{"formula": "Hf3Te2 (001)/LaOBr (001) interface", "xc": "r2SCAN+rVV10", "smallest cross-interface atomic separation [angstrom]": 3.70, "interfacial dipole [eV]": 0.0803}